Computed values

DFT-r2SCAN predicts that monoclinic Ba3In2Ge4 [C2/m] has a volume-specific absorption cross-section σ_abs/V of a small sphere in H₂O (400–700 nm) of 13 μm²/μm³ and a volume-specific absorption cross-section σ_abs/V of a small sphere in H₂O (700–1350 nm) of 8.1 μm²/μm³.